Calculated properties

| Compound | Space group | System | Method | G-modulus [GPa] | Young's modulus [GPa] |
|---|---|---|---|---|---|
| Eu3Ga4Si2 | P-62m | - | DFT-r2SCAN | 51.7 | 120 |
| orthorhombic ScNiSi2 | Cmcm, No. 63 | - | DFT-r2SCAN | 65 | 168 |
| hexagonal Zr3Co3Ge3H2 | P-62m, No. 189 | - | DFT-r2SCAN | 97 | 245 |
| tetragonal La3Ta2N6 | I4/mmm, No. 139 | - | DFT-PBE | 83 | 212 |
| orthorhombic Y2Ni3 | Cmce, No. 64 | - | DFT-r2SCAN | 27 | 75 |
| cubic TaCo | Pm-3m, No. 221 | - | DFT-r2SCAN | 101 | 263 |
| fluorite-type PtGa2 | Fm-3m, No. 225 | - | DFT-PBE | 21 | 60 |
| cubic lanthanum titanium trioxide | Pm-3m, No. 221 | treated as non-magnetic | DFT-PBE | 64 | 171 |